{"compound": "D03 CoFe3", "system": "interstitial Si (Si_{i})", "method": "r2SCAN", "V(host + one Si atom) − V(host) [Å³]": 20.1, "ΔM_tot of the cell on adding one Si atom [Bohr magnetons]": -0.03}
{"compound": "Ta6CN2", "space_group": "P-31m, #162", "system": "interstitial Si (Si_{i})", "method": "r2SCAN", "remark": "with one N atom pushed out of its site", "V(host + one Si atom) − V(host) [Å³]": 17.0}
{"compound": "fluorite-type CoSi2", "space_group": "Fm-3m", "system": "interstitial Si", "method": "r2SCAN", "remark": "with one Co atom pushed out of its site", "V(host + one Si atom) − V(host) [Å³]": 15.1}
{"compound": "Y8Si11", "space_group": "Imm2, #44", "system": "interstitial Si (Si_{i})", "method": "r2SCAN", "V(host + one Si atom) − V(host) [Å³]": 8.2, "ΔM_tot of the cell on adding one Si atom [Bohr magnetons]": 0.00}
{"compound": "La2ZnO4", "space_group": "Pnma", "system": "interstitial Si", "method": "r2SCAN", "V(host + one Si atom) − V(host) [Å³]": 5.6, "ΔM_tot of the cell on adding one Si atom [Bohr magnetons]": 0.00}
{"compound": "Al5RhSc", "space_group": "P4/mmm, #123", "system": "interstitial Si (Si_{i})", "method": "r2SCAN", "remark": "with one Al atom pushed out of its site", "V(host + one Si atom) − V(host) [Å³]": 2.6}